Calculations on the N$_{\mathrm{O}}$ defect in zircon (ZrSiO$_4$) (charge +3, spin 1, about C1 symmetry, nucleus: N with 1 O at 1.29 Å and 2 Zr at 2.54 to 2.89 Å, part of the defect and with the most spin) with r2SCAN on HSE06 geometries (remark: this charge is never the stable one; a lower, rearranged state exists) yield a quadrupole coupling eQVzz/h of ¹⁴N of 2.66 MHz and a net spin on the atom (in its Voronoi cell) of 1.477 electrons.